Formula & Symmetry & System & Theory & Remark & Solute-vacancy binding energy (positive if they attract) [eV] \\
\hline
TiC & Fm-3m & vacancy-mediated migration of Ru, substituting for Ti, as a complex with a vacant Ti site & r2SCAN & not checked against measurements & 0.66 \\
ZrN & Fm-3m & Cu migration by the vacancy mechanism, on Zr's site, paired with a vacancy of Zr & PBEsol on r2SCAN geometries & not checked against measurements & 0.19 \\
TaN & P-6m2 & vacancy-mediated migration of Cu, substituting for N, as a complex with a vacant N site & optB86b-vdW on r2SCAN geometries & not checked against measurements; may not be converged with the cell's size & 0.83 \\
RuAl & Pm-3m & vacancy-mediated migration of Li, substituting for Ru, as a complex with a vacant Ru site & r2SCAN & not checked against measurements & 0.29 \\
NiSi & Pnma & Cu migration by the vacancy mechanism, on Ni's site, paired with a vacancy of Ni, axes b < a < c & RPBE on r2SCAN geometries & not checked against measurements & 0.12 \\
WC & P-6m2 & vacancy-mediated migration of Na, substituting for W, as a complex with a vacant W site & optB86b-vdW on r2SCAN geometries & not checked against measurements; may not be converged with the cell's size & 1.03 \\
HfN & Fm-3m & vacancy-mediated migration of Ru, substituting for N, as a complex with a vacant N site & r2SCAN & not checked against measurements & 0.04 \\
NiAl & Pm-3m & vacancy-mediated migration of Na, substituting for Al, as a complex with a vacant Al site & PBEsol on r2SCAN geometries & not checked against measurements & 0.25 \\
TiN & Fm-3m & Si migration by the vacancy mechanism, on N's site, paired with a vacancy of N & PBEsol on r2SCAN geometries & not checked against measurements & 0.15 \\
Ti2AlC & P6_3/mmc & vacancy-mediated migration of Si, substituting for Al, as a complex with a vacant Al site & optB86b-vdW on r2SCAN geometries & not checked against measurements & 0.10 \\
TaC & Fm-3m & vacancy-mediated migration of Co, substituting for C, as a complex with a vacant C site & r2SCAN & not checked against measurements & 0.09 \\
CoSi2 & Fm-3m & vacancy-mediated migration of Al, substituting for Si, as a complex with a vacant Si site & r2SCAN & not checked against measurements; a structure wasn't relaxed in its final electronic state & 0.12 \\
Mo2N & I41/amd & W migration by the vacancy mechanism, on Mo's site, paired with a vacancy of Mo & PBEsol on r2SCAN geometries & not checked against measurements; the host's order may not be its lowest; the perfect host can distort, which makes this less sure; may not be converged with the cell's size & -0.20 \\
TiSi2 & Fddd & Rh migration by the vacancy mechanism, on Ti's site, paired with a vacancy of Ti, axes a < b < c & optB86b-vdW on r2SCAN geometries & not checked against measurements & 0.42 \\
Ti2N & P4_2/mnm & vacancy-mediated migration of W, substituting for Ti, as a complex with a vacant Ti site & PBEsol on r2SCAN geometries & not checked against measurements & 0.29 \\
TaSi2 & P6_222 & vacancy-mediated migration of Mg, substituting for Si, as a complex with a vacant Si site & PBEsol on r2SCAN geometries & not checked against measurements & 0.09 \\